amorphous SiO2 with 4.1×10¹⁴ OH/cm², RuO4 adsorbed on a full inhibitor layer of (dimethylamino)trimethylsilane (bound by SiMe3(NMe2) + H* → SiC3H9* + C2H7N; 2.8 per nm²), 1.45 nm² slab cell, gas phase at 10 Pa | transition-state theory on rev-vdW-DF2//r2SCAN+rVV10 (remark: not checked against measurements; one patch of a glass that a learned potential made; the slab has a lower form; with estimated vibrations) | log10 of the equilibrium fractional coverage by the intact molecule at 250 °C, ignoring reactions -10.4
amorphous Si3N4 with 4.3 NH2 and 4.3 NH per nm², MoCl5 adsorbed on a full inhibitor layer of 1,2-ethanedithiol (bound by ethanedithiol + NH2* → C2H5S2* + NH3; 3.4 per nm²), less one molecule per cell,, 1.16 nm² cell, gas at 10 Pa | transition-state theory on r2SCAN+rVV10 (remark: not checked against measurements; one patch of a glass that a learned potential made; the reference layer relaxed to a lower form; the slab has a lower form; with estimated vibrations) | log10 of the equilibrium fractional coverage by the intact molecule at 400 °C, ignoring reactions -4.0